Computed values

formula	space group	functional	remark	result
MgP2	Pna21	r2SCAN	-	directionally averaged hole effective mass (harmonic mean) 0.850 mₑ; G_VRH 25.20 GPa; Hill-averaged Young's modulus 66.25 GPa; Poisson's ratio (Voigt–Reuss–Hill average) 0.315; longitudinal sound speed in the polycrystalline material 6.697 km s⁻¹
LiZrNO	Pmmn	PBEsol+U	doubtful	directionally averaged hole effective mass (harmonic mean) 0.448 mₑ
Sn3GeS2Se6	P3m1	r2SCAN	-	directionally averaged hole effective mass (harmonic mean) 0.568 mₑ
Na2ScAsS4	P2/m	PBEsol	-	directionally averaged hole effective mass (harmonic mean) 0.414 mₑ; G_VRH 35.35 GPa; Hill-averaged Young's modulus 87.22 GPa; Poisson's ratio (Voigt–Reuss–Hill average) 0.234; longitudinal sound speed in the polycrystalline material 5.731 km s⁻¹
TiSn2S4Se2	P-3m1	vdW-DF-cx	-	directionally averaged hole effective mass (harmonic mean) 0.735 mₑ
B2GaAl2N5	I-4m2	PBEsol	doubtful	directionally averaged hole effective mass (harmonic mean) 0.705 mₑ
CsBeP	P4/nmm	PBEsol	-	directionally averaged hole effective mass (harmonic mean) 0.249 mₑ; G_VRH 11.17 GPa; Hill-averaged Young's modulus 25.03 GPa; C11 75.49 GPa; C12 0.93 GPa
Zn2Zr3O8	C2/m	PBEsol	-	directionally averaged hole effective mass (harmonic mean) 1.452 mₑ